a calculation of effective masses (r2SCAN on HSE06's structure, without spin-orbit coupling) predicts that K2ZnSiO4 (space group Pca2_1, orthorhombic) has an absolute CBM offset between spin channels of 0.00 eV, a vertical energy gap from the conduction band edge to the next band up of 1.10 eV, a smallest separation ΔE_min to the next band for near-edge hole states of 0.00 eV, a mh* along the lightest direction of 13.35 m₀, a hole effective mass in the heaviest direction of 49.35 m₀ and an abs(Ev↑ − Ev↓) of 0.00 eV.